First-principles data

PbIrNb (F-43m); GGA-PBEsol; longitudinal sound speed in the polycrystalline material 4.348 km/s; vt (polycrystal) 2.095 km/s; Debye temperature from elastic wave velocities 256.6 K